Simulation summary

Cu₂C₂N₂SeS in No. 8
functional: DFT (PBEsol)
remark: doubtful
mean electron mass: 1.10 electron masses

Ga₂SSeTe in No. 8
functional: DFT-LDA
mean electron mass: 0.16 electron masses

Al₂NP in No. 26
functional: DFT-LDA
mean electron mass: 0.25 electron masses

RbKOsO2F4 in Cm
functional: DFT-LDA
mean electron mass: 3.93 electron masses

SrH₂S₂ in No. 164, isolated sheet, 2-layer slab
functional: r2SCAN+D3(BJ)
remark: doubtful: two programs disagree under rVV10
mean electron mass: 0.70 electron masses

RbKNaLiTe2 in Pmm2
functional: DFT (r2SCAN)
mean electron mass: 0.26 electron masses

Li2RaSiS4 in I-42m
functional: N12
mean electron mass: 0.48 electron masses

RbLiCdS₂ in No. 12
functional: HISS
mean electron mass: 0.30 electron masses